{"compound": "Mn4Si", "space_group": "Pm-3m", "method": "r2SCAN", "largest atomic moment [μB]": 4.89, "magnetisation [T]": 0.76, "size of the spin polarisation at Fermi level [%]": 9, "lead of parallel spins over the best other order [meV per magnetic atom]": -133}
{"compound": "Cu4ZrO4", "space_group": "P-1", "method": "r2SCAN", "largest atomic moment [μB]": 0.60, "magnetisation [T]": 0.00, "size of the spin polarisation at Fermi level [%]": 0.00, "lead of parallel spins over the best other order [meV per magnetic atom]": -15.5}
{"compound": "Ru2WO6", "space_group": "P321", "method": "r2SCAN", "largest atomic moment [μB]": 0.68, "magnetisation [T]": 0.25, "size of the spin polarisation at Fermi level [%]": 100, "lead of parallel spins over the best other order [meV per magnetic atom]": 24.3}
{"compound": "HoCdMnScO6", "space_group": "P-1", "method": "r2SCAN+U", "remark": "4f moments left out; the magnetic order is undecided", "largest atomic moment [μB]": 2.61, "magnetisation [T]": 0.16, "lead of parallel spins over the best other order [meV per magnetic atom]": -3}
{"compound": "Sc4Fe2NiBe", "space_group": "R-3m", "method": "PBEsol", "largest atomic moment [μB]": 1.23, "magnetisation [T]": 0.16, "size of the spin polarisation at Fermi level [%]": 31, "lead of parallel spins over the best other order [meV per magnetic atom]": 13}
{"compound": "Mn2Nb20O17", "space_group": "I4/mmm", "method": "r2SCAN", "remark": "the magnetic order is undecided", "largest atomic moment [μB]": 3.37, "magnetisation [T]": 0.00, "size of the spin polarisation at Fermi level [%]": 0.00, "lead of parallel spins over the best other order [meV per magnetic atom]": -2}
{"compound": "Fe2MoO6", "space_group": "Cc", "method": "r2SCAN+U", "largest atomic moment [μB]": 3.77, "magnetisation [T]": 0.00, "lead of parallel spins over the best other order [meV per magnetic atom]": -212}
{"compound": "Y2CoTi2N5", "space_group": "Immm", "method": "r2SCAN", "largest atomic moment [μB]": 0.46, "magnetisation [T]": 0.00, "size of the spin polarisation at Fermi level [%]": 0.00, "lead of parallel spins over the best other order [meV per magnetic atom]": -13.6}